{"compound": "fluorinated β-Ga2O3(010), with 11.6 F per nm²", "system": "ligand transfer F* + TiCl4 → Cl* + TiFCl3, which hands Cl to a top Ga atom (originally bonded to 3 F and 2 O; already with 1 Cl in place of as many F), 1.37 nm² cell", "method": "RPBE//r2SCAN+rVV10", "remark": "not checked against measurements; the surface is metastable, as it has a lower form", "energy of the deepest minimum found relative to the separated reactants [eV]": -0.24}